{"formula": "Ca1 Cr2 O6", "sg": "C2/m", "xc": "r2SCAN+U shifted to the HSE06 gap", "refractive index at long wavelengths": 2.07, "electronic permittivity": 4.27, "refractive index at 589 nm": 2.18, "birefringence at long wavelengths": 0.176, "birefringence at 589 nm": 0.217, "Abbe number": 8.2}